Relaxed structures from a DFT study of one Re atom on free-standing graphene with a divacancy whose 4 rim atoms are replaced by N and O in turn

They can include metastable forms and reference structures, such as a clean host or a free molecule. Learned potentials proposed many of the starting structures, and made any amorphous part.

A slab (C66N2O2Re, net moment 1 μB), relaxed in r2SCAN+rVV10:
71
Lattice="14.7285 0 0 -7.3642 12.7552 0 0 0 14" pbc="T T F"
O 7.07 10.608 5.87
C 6.547 10.216 7.082
Re 7.881 11.772 7.188
N 5.459 12.286 7.431
C 6.705 8.829 7.504
C 5.348 10.952 7.462
C 7.965 8.194 7.597
C 11.715 0.286 7.708
C 7.987 6.764 7.749
C 9.199 8.948 7.655
C -5.486 10.388 7.652
C 11.755 1.736 7.783
C 10.501 2.466 7.847
C 12.948 2.493 7.837
C 10.469 3.892 7.849
C 6.767 6.038 7.843
C 9.218 6.046 7.8
C 10.438 6.769 7.82
C 5.509 8.132 7.755
C -4.307 8.203 7.812
C 4.216 10.241 7.806
O -0.57 1.816 7.874
C 9.254 1.775 7.922
C -1.812 3.898 7.888
C 8.008 3.911 7.908
C 6.777 4.621 7.927
C 9.231 4.619 7.851
C 11.681 4.612 7.863
C -3.062 6.044 7.882
C 5.527 6.724 7.884
C 4.266 8.828 7.854
C -3.067 8.888 7.947
C -4.251 11.035 7.938
C 3.036 10.976 7.948
C 3.093 12.39 7.889
N 1.885 0.347 7.974
C 9.237 0.361 7.977
C 1.843 1.742 8.014
C 0.641 2.488 7.969
C 8.02 2.49 7.965
C 0.637 3.893 8.001
C 5.55 3.913 8.014
C -0.59 4.616 7.964
C 1.858 4.602 8.049
C 4.314 4.604 8.035
C -0.604 6.025 8.003
C 4.304 6.017 7.995
C -1.836 6.745 7.962
C 3.07 6.718 8.03
C 3.06 8.134 8.003
C -1.844 8.164 8.009
C -3.046 10.308 8.023
C -4.249 12.452 8.04
C 4.331 0.382 8.117
C 6.784 0.372 8.101
C 4.324 1.798 8.1
C 6.788 1.787 8.051
C 3.074 2.479 8.07
C 5.551 2.498 8.066
C 3.081 3.894 8.062
C 1.846 6.019 8.057
C 0.621 6.733 8.057
C 0.612 8.149 8.087
C -0.611 8.867 8.087
C 1.834 8.854 8.069
C -0.605 10.284 8.121
C 1.823 10.271 8.065
C -1.82 11.004 8.116
C 0.617 10.992 8.108
C -1.809 12.418 8.13
C 0.643 12.414 8.075

A slab (C66N2O2Re, net moment 3 μB), relaxed in r2SCAN+rVV10:
71
Lattice="14.7285 0 0 -7.3642 12.7552 0 0 0 14" pbc="T T F"
O 13.44 2.01 5.988
C 12.903 2.393 7.205
Re -0.259 0.963 7.253
C 11.639 1.713 7.502
C -1.797 3.858 7.549
C 11.659 0.322 7.619
C 10.44 2.443 7.594
C 10.452 3.871 7.585
C 11.7 4.568 7.595
N 5.537 12.423 7.599
C 9.206 0.339 7.735
C 9.212 1.753 7.699
C 7.994 2.473 7.743
C 7.998 3.887 7.72
C -0.603 4.572 7.748
C 9.236 4.587 7.656
C -3.048 5.997 7.678
C 9.225 6.013 7.678
C -1.833 6.719 7.733
C 7.993 6.727 7.716
C 10.447 6.717 7.684
C -4.293 8.144 7.707
C 7.979 8.136 7.716
C 9.2 8.849 7.703
C -3.081 8.87 7.736
C 6.75 8.859 7.741
C -5.559 10.257 7.713
C 6.752 10.262 7.714
O 7.964 10.921 7.684
C 5.559 11.028 7.7
C 3.068 12.379 7.719
C 6.742 0.347 7.797
C 4.278 0.368 7.833
C 6.769 1.766 7.794
C 5.56 2.486 7.831
C 5.551 3.905 7.832
C 6.775 4.606 7.772
C -0.608 6.002 7.789
C 6.764 6.021 7.762
C 0.617 6.724 7.849
C 5.543 6.736 7.801
C -1.846 8.149 7.757
C 0.612 8.14 7.83
C 3.076 8.157 7.833
C 5.53 8.153 7.782
C 1.841 8.85 7.829
C -0.624 8.852 7.797
C 4.312 8.871 7.799
C -3.116 10.293 7.762
C -0.635 10.272 7.799
C 1.841 10.267 7.802
C 4.324 10.288 7.761
C -4.376 11.017 7.758
C -1.871 10.983 7.791
C 0.603 10.976 7.799
C 3.071 10.969 7.767
C -1.861 12.402 7.809
C 0.607 12.388 7.781
C -4.366 12.465 7.822
N 1.856 0.445 7.891
C 4.339 1.784 7.856
C 3.151 2.52 7.906
C 0.646 3.877 7.921
C 3.108 3.924 7.925
C 1.862 4.609 7.932
C 4.33 4.626 7.877
C 1.855 6.028 7.882
C 4.318 6.036 7.852
C 3.081 6.74 7.86
C 1.951 1.814 7.963
C 0.711 2.475 8.012

A slab (C66N2O2Re, net moment 2 μB), relaxed in r2SCAN+rVV10:
71
Lattice="14.7285 0 0 -7.3642 12.7552 0 0 0 14" pbc="T T F"
O -0.509 1.006 5.681
Re -0.426 1.042 7.354
C 12.874 2.403 7.912
C -1.819 3.833 8.002
C -0.602 4.585 8.05
C 11.643 0.319 8.128
N 1.845 0.476 8.072
C 11.639 1.751 8.058
C 0.736 2.5 8.05
C 10.42 2.466 8.137
C 0.646 3.895 8.12
C 10.44 3.886 8.125
C 11.678 4.576 8.08
C -3.063 6.006 8.101
C -0.615 6.006 8.106
C -1.847 6.73 8.102
C 10.435 6.73 8.13
C -4.305 8.156 8.127
C -1.859 8.156 8.127
C -3.095 8.882 8.125
C 9.187 8.863 8.145
C -5.572 10.269 8.137
C -3.13 10.307 8.138
C -4.389 11.033 8.127
N 5.505 12.437 8.108
C -4.385 12.486 8.138
C 4.264 0.383 8.219
C 6.727 0.361 8.239
C 9.188 0.354 8.209
C 1.95 1.836 8.172
C 9.196 1.769 8.201
C 7.981 2.488 8.24
C 7.986 3.905 8.235
C 1.859 4.63 8.239
C 9.214 4.609 8.179
C 1.846 6.043 8.236
C 9.211 6.027 8.17
C 0.608 6.735 8.176
C 7.979 6.747 8.208
C 0.599 8.151 8.189
C 5.517 8.172 8.249
C 7.966 8.153 8.189
C -0.634 8.864 8.16
C 1.828 8.862 8.225
C 6.738 8.88 8.212
C -0.648 10.283 8.181
C 1.826 10.277 8.221
C 4.311 10.302 8.225
C 6.747 10.283 8.187
O 7.955 10.936 8.163
C -1.885 10.997 8.171
C 0.589 10.988 8.209
C 3.058 10.98 8.22
C 5.544 11.046 8.184
C -1.877 12.414 8.213
C 0.593 12.403 8.223
C 3.051 12.392 8.196
C 4.332 1.798 8.281
C 6.757 1.78 8.265
C 3.146 2.534 8.291
C 5.55 2.502 8.297
C 3.099 3.941 8.303
C 5.539 3.921 8.31
C 4.319 4.644 8.319
C 6.762 4.625 8.275
C 6.753 6.039 8.258
C 4.306 6.054 8.299
C 3.072 6.757 8.273
C 5.53 6.756 8.275
C 3.064 8.172 8.255
C 4.299 8.885 8.251

A slab (C66N2O2Re, net moment 3 μB), relaxed in r2SCAN+rVV10:
71
Lattice="14.7285 0 0 -7.3642 12.7552 0 0 0 14" pbc="T T F"
C 4.316 4.614 6.544
C 4.297 6.019 6.51
C 3.065 6.736 6.51
C 5.525 6.702 6.549
C 3.046 8.141 6.537
C 3.083 3.935 6.593
C 5.539 3.896 6.593
C 6.77 4.588 6.619
C 1.863 4.651 6.604
C 6.756 5.997 6.611
C 1.837 6.053 6.557
C 0.605 6.759 6.618
C 5.499 8.105 6.588
C 0.592 8.167 6.62
C 4.278 8.821 6.578
C 1.823 8.86 6.588
C 6.744 0.355 6.732
C 4.303 1.8 6.712
C 6.771 1.768 6.702
C 3.093 2.536 6.697
C 5.537 2.482 6.659
C 8.011 2.464 6.717
C 8.003 3.877 6.691
C 0.64 3.969 6.748
C 9.231 4.579 6.734
C 9.218 5.997 6.734
C -0.62 6.053 6.711
C 7.982 6.703 6.701
C -1.856 6.759 6.739
C -1.869 8.176 6.735
C 6.722 8.787 6.73
C -0.642 8.879 6.691
C 4.269 10.22 6.682
C -0.65 10.292 6.716
C 1.824 10.274 6.652
C 0.591 10.987 6.699
C 3.058 10.956 6.701
C 0.618 12.401 6.73
C 9.231 0.339 6.761
C 4.26 0.378 6.792
C 9.254 1.753 6.774
C 10.503 2.442 6.826
C 10.471 3.866 6.791
C 11.677 4.603 6.797
C -0.599 4.654 6.79
C -3.066 6.026 6.764
C 10.428 6.729 6.761
C 7.961 8.102 6.776
C -4.315 8.152 6.791
C 9.171 8.847 6.849
C -3.11 8.889 6.789
C -3.141 10.313 6.825
C 5.487 10.899 6.844
C -1.893 11.003 6.774
C -1.869 12.416 6.765
C 3.102 12.378 6.785
C 11.72 0.274 6.915
C 11.768 1.717 6.925
C 1.875 1.857 6.86
C 0.691 2.603 6.888
C -1.809 3.909 6.86
C 6.671 10.153 6.869
C -4.407 11.038 6.923
C -4.358 12.482 6.92
C 12.937 2.518 6.973
C -5.575 10.237 6.964
N 1.847 0.489 7.063
N 5.515 12.267 7.055
O -0.508 1.933 7.226
O 7.869 10.822 7.213
Re 14.726 -0.001 7.49

A slab (C66N2O2Re), relaxed in r2SCAN+rVV10:
71
Lattice="14.7285 0 0 -7.3642 12.7552 0 0 0 14" pbc="T T F"
C 3.09 3.921 6.827
C 5.544 3.886 6.821
C 1.869 4.636 6.83
C 4.321 4.604 6.791
C 6.773 4.58 6.835
C 1.84 6.038 6.796
C 4.299 6.007 6.77
C 6.757 5.987 6.832
C 0.609 6.742 6.831
C 3.067 6.723 6.77
C 5.526 6.691 6.796
C 0.593 8.149 6.835
C 3.045 8.125 6.791
C 5.498 8.093 6.83
C 1.823 8.843 6.821
C 4.276 8.808 6.827
C 6.751 0.345 6.905
C 9.221 0.326 6.927
C 4.29 0.369 6.95
C 9.248 1.742 6.933
C 4.318 1.785 6.903
C 6.775 1.757 6.886
C 3.107 2.524 6.899
C 5.548 2.474 6.863
C 8.014 2.455 6.896
C 8.005 3.867 6.879
C 10.467 3.857 6.943
C 0.644 3.951 6.915
C -0.6 4.635 6.933
C 9.232 4.571 6.907
C 11.676 4.594 6.946
C -3.065 6.013 6.926
C -0.619 6.035 6.886
C 9.218 5.987 6.907
C -1.852 6.742 6.907
C 7.985 6.694 6.887
C 10.431 6.716 6.926
C -4.31 8.135 6.947
C 7.966 8.094 6.934
C -1.865 8.158 6.907
C 6.722 8.778 6.915
C -3.101 8.872 6.943
C -0.639 8.862 6.879
C 4.259 10.205 6.899
C -0.648 10.274 6.896
C 1.818 10.256 6.863
C 3.048 10.944 6.903
C -1.882 10.987 6.933
C 0.592 10.972 6.886
C -1.855 12.403 6.927
C 0.615 12.384 6.905
C 3.076 12.36 6.95
C 11.691 0.268 7.027
C 11.749 1.707 7.023
C 1.891 1.834 6.996
C 10.492 2.436 6.965
C 12.915 2.506 7.041
C 0.7 2.582 6.999
C -1.814 3.899 6.979
C 9.181 8.83 6.979
C 6.667 10.147 6.999
C -5.548 10.223 7.041
C -3.126 10.293 6.965
C 5.475 10.895 6.996
C -4.383 11.022 7.023
C -4.325 12.461 7.027
N 1.895 0.458 7.101
N 5.471 12.271 7.101
O -0.532 1.897 7.156
O 7.898 10.832 7.156
Re 7.365 12.742 7.23
